ordered Hf0.5Zr0.5Se1.5Te0.5 (Pm, monoclinic), neutral antisite Se on the Te sublattice (SeTe) (next to 1 Hf and 2 Zr), 24-atom supercell | HSE06+D3(BJ) | calculated widest gap near the Fermi level: 0.357 eV | calculated gap between filled and empty levels: 0.357 eV